Simulation summary

[DFT-HSE06] P1 Sn1 Sr1 in P4/nmm, tetragonal, geometry optimized at the r²SCAN level (remark: without dispersion, so weakly bound layers or chains may lie too far apart): (ρ₀λ)_a, constant mean free path = 19.3 ×10⁻¹⁶ Ω m², ρ₀λ product along c (constant mean free path approximation) = 100 ×10⁻¹⁶ Ω m², ρ×λ figure of merit (constant mean free path, from the isotropic average of the conductivity tensor) = 26.4 ×10⁻¹⁶ Ω m²
[LAK + defect scattering theory] Al4 Ca1 in I4/mmm, tetragonal, off-center Ca on the Al site, 4e sublattice of Al (remark: not checked against measurements; may depend on the cell's size): average residual resistivity per at.% over crystal directions, dilute limit = 46.6 μΩ cm per at.%
[rev-vdW-DF2//r²SCAN+rVV10] AlN(0001), with NH2 on three in four of the top Al atoms and NH3 on the rest, carrying the product of N-H* + Ru(EtCp)2 → N-Ru(EtCp)* + EtCpH, H2 adsorbed, cell footprint 1.00 nm² (remark: not checked against measurements; the polar slab has an unscreened field; the precursor's own reaction is doubtful; the reference surface relaxed to a lower form): adsorption energy for molecular (undissociated) adsorption, negative if favorable = -0.08 eV
[HSE06 (relaxed in HSE06)] F interstitial in amorphous In-Ga-Zn-O (In:Ga:Zn = 2:1:3), at a site where it rests at charge -1 as a fluoride ion, with F bonded to Zn at 1.99 Å, Zn at 2.00 Å, Zn at 2.34 Å, Zn at 2.36 Å, Fermi level at the conduction band minimum, against ½F2 (remark: a learned potential made the glass; not checked against measurements; one site in one model; includes a lasting rearrangement of the glass): formation energy of the defect in the -1 charge state = -2.75 eV
[LAK on r²SCAN geometries] a-In–Ga–Zn–O with cation ratio In:Ga:Zn = 3:1:1, In atom (bonded to 6 O; 2.79 Å from the defect) at interstitial H (charge +1; as a hydroxyl; nearest metals In at 2.6 Å, Zn at 2.7 Å, In at 2.7 Å, Ga at 2.7 Å and In at 2.8 Å) (remark: such values missed their lab check, which had only other elements; a learned potential made the glass): ¹¹⁵In nuclear quadrupole coupling constant (C_Q) = -91 MHz
[r²SCAN+rVV10] H-terminated Si0.5Ge0.5(100)-(2×1) with one H per dimer atom, etch step (*Ge)(*Si)Si(OH)2 + H2O(g) → (*Ge)Si(OH)3 + *SiH (H2O breaking the Si-Si back bond; once the site has reacted with 1 H2O), at the Si that starts bonded to O at 1.64, O at 1.65, Si at 2.36 and Ge at 2.41 Å, whose 2.36 Å bond breaks, 1.22 nm² cell (remark: one random arrangement of the alloy; so low a frequency is only rough): lower limit on the imaginary-mode frequency ν_i at the saddle point = 104 cm-1
[DFT (LDA)] Pca2₁ HfO2 with 3.12% Mg on cation sites, compensated by vacancies on 1.56% of O sites, biaxially strained (+2%) (001) film, one Hf31MgO63 special quasi-random supercell, monodomain state, direction 1 the long axis and direction 3 the polar axis, with P measured from fluorite (remark: not checked against measurements): piezoelectric tensor element e33 = -1.91 C m⁻², piezoelectric tensor element e31 = -2.16 C m⁻², piezoelectric tensor element e32 = -1.58 C m⁻², piezoelectric tensor element e15 = -0.43 C m⁻², piezoelectric tensor element e24 = 0.51 C m⁻²
[PBEsol on HSE06 geometries] α-quartz silica, O vacancy defect neighboring a Ge-for-Si substitution (Vac_O–Ge_Si), charge -1, spin 1/2, about C1 symmetry, nucleus: Si with 3 O at 1.64 to 1.66 Å and 1 Ge at 2.62 Å, 2.62 Å from the atom with the most spin (remark: a lower, rearranged state exists; the isotropic part lacks core polarization): ²⁹Si isotropic hf coupling (A_xx + A_yy + A_zz)/3 = -933 MHz, ²⁹Si anisotropic HFCC A_aniso (A∥ = A_iso + 2A_aniso) = -29.8 MHz
[HSE06-D3(BJ)//r²SCAN+rVV10] amorphous-phase AlOF, reaction Al* + 3 F* + C2H6(g) → Al vacancy + AlF2(C2H5)(g) + HF(g) at a top Al atom (originally bonded to 4 F and 2 O), with surface reconstruction, 1.39 nm² surface cell (remark: r2SCAN+rVV10 missed its lab check on which materials etch; one site of one small amorphous model): overall energy of reaction per atom etched = 7.01 eV
[DFT (LDA)] rutile TiO2 with 2 Al for Ti and 1 O vacancy in 16 formula units, lowest arrangement found, (100) film at -1% biaxial strain, space group Cm (remark: not checked against measurements; the rutile cell can't hold a distortion that may lower it): elastic strain energy relative to the stress-free state = 5.8 meV per formula unit, average in-plane stress (tensile positive) = -3.2 GPa
[PBE0-D3(BJ)/SMD//B3LYP-D4] the aqueous cleavage of the Ge-O bond of GeH2(GeH3)-OH (a cluster model of germanium) by HF2⁻, 3 further explicit waters, etchant at 1 mol/L, associative path (remark: this method missed its lab check; the change with temperature is unreliable; rough, as its top isn't a saddle): log10 k (Eyring, per bond, k in s⁻¹, 80 °C, 1 M etchant) = 3.0
[ωB97X-D3(BJ)] gaseous ZrCl3(OSiMe3), name: trichloro(trimethylsiloxo)zirconium: center-to-ligand Zr-Cl separation = 2.339 Å, distance between Zr and O = 1.873 Å, angle subtended at Zr by two Cl atoms = 111 deg, ∠Cl–Zr–O = 108 deg
[PBE0-D3(BJ)] the gas-phase reaction CoCl2(tmeda) + SiH4 → CoHCl(tmeda) + SiH3Cl, tmeda: tetramethylethylenediamine (remark: not checked against measurements): ΔrH(298 K) = 95.1 kJ mol⁻¹, entropy of reaction, ΔS_rxn (T = 298 K, P = 1 bar) = 25 J/(mol K)
[HSE06 on r²SCAN geometries] a-In–Ga–Zn–O with cation ratio In:Ga:Zn = 2:3:1, Ga atom (bonded to 4 O; 3.34 Å from the defect) at interstitial H (charge -1; as a hydroxyl; nearest metals Ga at 2.5 Å, Ga at 2.7 Å, In at 2.8 Å, In at 3.0 Å and Ga at 3.2 Å) (remark: such values missed their lab check; a learned potential made the glass; it may ionize in a larger cell; metals trap two of the electrons, and in HSE06 such forms are almost never as stable as charge +1): ⁷¹Ga quadrupolar coupling constant C_Q = 12.3 MHz
[DFT-r2SCAN] InGaZnO4 (amorphous), O atom (bonded to 4 In; 3.58 Å from the defect) at an O vacancy (charge 0; the missing O was bonded to 1 In, 1 Ga and 1 Zn; nearest metals In at 1.8 Å, Zn at 1.9 Å, Ga at 2.3 Å, In at 2.9 Å and In at 3.5 Å) (remark: such values missed their lab check; a learned potential made the glass): ¹⁷O NMR quadrupolar coupling parameter C_Q = -2.47 MHz, EFG tensor asymmetry = 0.77
[r²SCAN+rVV10] individual Ru atom on a free-standing 1H-MoSe2 membrane with a defect cut from its upper face by removing one Mo and three Se atoms bonded to it, adsorbed state reached from the upper face, periodic substrate layer of 77 atoms: energy of the highest occupied state referenced to the atom-side vacuum level = -5.22 eV, LUMO energy referenced to vacuum at the atom-bearing face = -4.78 eV